Simulation summary

MgIrAs (Pnma) was studied in r2SCAN meta-GGA, where its optical reflectivity R at 450 nm equals 42 %, its optical reflectivity R at 550 nm equals 40 %, its optical reflectivity R at 633 nm equals 45 % and its optical reflectivity R at 650 nm equals 47 %. Mg2PdPt6 (P42/mnm) was studied in r2SCAN meta-GGA, where its optical reflectivity R at 450 nm equals 63 %, its optical reflectivity R at 550 nm equals 66 %, its optical reflectivity R at 633 nm equals 67 % and its optical reflectivity R at 650 nm equals 67 %. Pd5PtAl2 (Pbam, no. 55) was studied in r2SCAN meta-GGA, where its optical reflectivity R at 450 nm equals 59 %, its optical reflectivity R at 550 nm equals 65 %, its optical reflectivity R at 633 nm equals 61 % and its optical reflectivity R at 650 nm equals 60 %. Mg2Ni3Ga2 (R-3m) was studied in r2SCAN meta-GGA, where its optical reflectivity R at 450 nm equals 38 %, its optical reflectivity R at 550 nm equals 55 %, its optical reflectivity R at 633 nm equals 62 % and its optical reflectivity R at 650 nm equals 62 %. Within r2SCAN meta-GGA, Ti3NbC2 (R-3m, no. 166) is found to have an optical reflectivity R at 450 nm of 44 %, an optical reflectivity R at 550 nm of 49 %, an optical reflectivity R at 633 nm of 52 % and an optical reflectivity R at 650 nm of 53 %. LaNiCu11 (C2/m, no. 12) was studied in r2SCAN meta-GGA, where its optical reflectivity R at 450 nm equals 53 %, its optical reflectivity R at 550 nm equals 63 %, its optical reflectivity R at 633 nm equals 66 % and its optical reflectivity R at 650 nm equals 66 %. Within r2SCAN meta-GGA, SrPd2Ge (R-3m, no. 166) is found to have an optical reflectivity R at 450 nm of 45 %, an optical reflectivity R at 550 nm of 48 %, an optical reflectivity R at 633 nm of 60 % and an optical reflectivity R at 650 nm of 65 %. Ti4Al2CN (P-3m1, no. 164) was studied in r2SCAN meta-GGA, where its optical reflectivity R at 450 nm equals 48 %, its optical reflectivity R at 550 nm equals 47 %, its optical reflectivity R at 633 nm equals 44 % and its optical reflectivity R at 650 nm equals 44 %. Within r2SCAN meta-GGA, PrNiP (P6_3/mmc, no. 194) is found to have an optical reflectivity R at 450 nm of 30 %, an optical reflectivity R at 550 nm of 35 %, an optical reflectivity R at 633 nm of 39 % and an optical reflectivity R at 650 nm of 41 %. AgAu6Ga (P4/mmm, no. 123) was studied in r2SCAN meta-GGA, where its optical reflectivity R at 450 nm equals 52 %, its optical reflectivity R at 550 nm equals 51 %, its optical reflectivity R at 633 nm equals 78 % and its optical reflectivity R at 650 nm equals 81 %. Within r2SCAN+rVV10, PbSe3 (Pnma, no. 62) is found to have an optical reflectivity R at 450 nm of 39 %, an optical reflectivity R at 550 nm of 37 %, an optical reflectivity R at 633 nm of 38 % and an optical reflectivity R at 650 nm of 38 %. Ta2Pd (Fmmm) was studied in r2SCAN meta-GGA, where its optical reflectivity R at 450 nm equals 56 %, its optical reflectivity R at 550 nm equals 61 %, its optical reflectivity R at 633 nm equals 61 % and its optical reflectivity R at 650 nm equals 62 %. half-Heusler MnPtSn (F-43m, no. 216) was studied in r2SCAN meta-GGA, where its optical reflectivity R at 450 nm equals 40 %, its optical reflectivity R at 550 nm equals 33 %, its optical reflectivity R at 633 nm equals 30 % and its optical reflectivity R at 650 nm equals 40 %. Within r2SCAN meta-GGA, NiAuZn (Cm, no. 8) is found to have an optical reflectivity R at 450 nm of 55 %, an optical reflectivity R at 550 nm of 55 %, an optical reflectivity R at 633 nm of 59 % and an optical reflectivity R at 650 nm of 60 %. AgAuTe2 (C2/m, no. 12) was studied in r2SCAN+rVV10, where its optical reflectivity R at 450 nm equals 38 %, its optical reflectivity R at 550 nm equals 59 %, its optical reflectivity R at 633 nm equals 65 % and its optical reflectivity R at 650 nm equals 67 %. Ca3MgCu2 (C2/m) was studied in r2SCAN meta-GGA, where its optical reflectivity R at 450 nm equals 62 %, its optical reflectivity R at 550 nm equals 70 %, its optical reflectivity R at 633 nm equals 71 % and its optical reflectivity R at 650 nm equals 72 %. Within r2SCAN+rVV10, La3NSe2 (C2/c, no. 15) is found to have an optical reflectivity R at 450 nm of 20 %, an optical reflectivity R at 550 nm of 12 %, an optical reflectivity R at 633 nm of 10 % and an optical reflectivity R at 650 nm of 12 %. RhZn5 (Cmmm, no. 65) was studied in r2SCAN meta-GGA, where its optical reflectivity R at 450 nm equals 50 %, its optical reflectivity R at 550 nm equals 50 %, its optical reflectivity R at 633 nm equals 55 % and its optical reflectivity R at 650 nm equals 57 %. NbNiRuRh (Pmmm, no. 47) was studied in r2SCAN meta-GGA, where its optical reflectivity R at 450 nm equals 64 %, its optical reflectivity R at 550 nm equals 66 %, its optical reflectivity R at 633 nm equals 67 % and its optical reflectivity R at 650 nm equals 66 %. Ca6Zn16N (Im-3m, no. 229) was studied in r2SCAN meta-GGA, where its optical reflectivity R at 450 nm equals 68 %, its optical reflectivity R at 550 nm equals 67 %, its optical reflectivity R at 633 nm equals 68 % and its optical reflectivity R at 650 nm equals 70 %. Sc5PdAl4 (P4/mmm, no. 123) was studied in r2SCAN meta-GGA, where its optical reflectivity R at 450 nm equals 53 %, its optical reflectivity R at 550 nm equals 57 %, its optical reflectivity R at 633 nm equals 59 % and its optical reflectivity R at 650 nm equals 59 %. Sc2RuRh (Fm-3m, no. 225) was studied in r2SCAN meta-GGA, where its optical reflectivity R at 450 nm equals 37 %, its optical reflectivity R at 550 nm equals 39 %, its optical reflectivity R at 633 nm equals 50 % and its optical reflectivity R at 650 nm equals 53 %. BaIr2Al5 (Immm, no. 71) was studied in r2SCAN meta-GGA, where its optical reflectivity R at 450 nm equals 37 %, its optical reflectivity R at 550 nm equals 42 %, its optical reflectivity R at 633 nm equals 53 % and its optical reflectivity R at 650 nm equals 54 %. Within r2SCAN meta-GGA, filled skutterudite LaRu4As12 is found to have an optical reflectivity R at 450 nm of 50 %, an optical reflectivity R at 550 nm of 48 %, an optical reflectivity R at 633 nm of 47 % and an optical reflectivity R at 650 nm of 47 %. indium(I) selenide (In2Se) (Cmcm, no. 63) was studied in r2SCAN+rVV10, where its optical reflectivity R at 450 nm equals 52 %, its optical reflectivity R at 550 nm equals 55 %, its optical reflectivity R at 633 nm equals 53 % and its optical reflectivity R at 650 nm equals 53 %. Within r2SCAN meta-GGA, Ir2GaAl (P4/mmm) is found to have an optical reflectivity R at 450 nm of 41 %, an optical reflectivity R at 550 nm of 43 %, an optical reflectivity R at 633 nm of 47 % and an optical reflectivity R at 650 nm of 47 %. V4SiC2S (P-6m2, no. 187) was studied in r2SCAN meta-GGA, where its optical reflectivity R at 450 nm equals 43 %, its optical reflectivity R at 550 nm equals 53 %, its optical reflectivity R at 633 nm equals 57 % and its optical reflectivity R at 650 nm equals 56 %. BaZn2GeSi (I4mm, no. 107) was studied in r2SCAN meta-GGA, where its optical reflectivity R at 450 nm equals 54 %, its optical reflectivity R at 550 nm equals 50 %, its optical reflectivity R at 633 nm equals 51 % and its optical reflectivity R at 650 nm equals 52 %. Ag5GaTe6 (C2/m, no. 12) was studied in r2SCAN+rVV10, where its optical reflectivity R at 450 nm equals 32 %, its optical reflectivity R at 550 nm equals 38 %, its optical reflectivity R at 633 nm equals 47 % and its optical reflectivity R at 650 nm equals 50 %. Within r2SCAN meta-GGA, PrNi2Sn2 (I4/mmm) is found to have an optical reflectivity R at 450 nm of 38 %, an optical reflectivity R at 550 nm of 40 %, an optical reflectivity R at 633 nm of 34 % and an optical reflectivity R at 650 nm of 33 %. Within r2SCAN meta-GGA, YIr3B (Pm-3m, no. 221) is found to have an optical reflectivity R at 450 nm of 53 %, an optical reflectivity R at 550 nm of 47 %, an optical reflectivity R at 633 nm of 43 % and an optical reflectivity R at 650 nm of 43 %. Within r2SCAN meta-GGA, YSc2Rh (Immm, no. 71) is found to have an optical reflectivity R at 450 nm of 44 %, an optical reflectivity R at 550 nm of 50 %, an optical reflectivity R at 633 nm of 52 % and an optical reflectivity R at 650 nm of 52 %.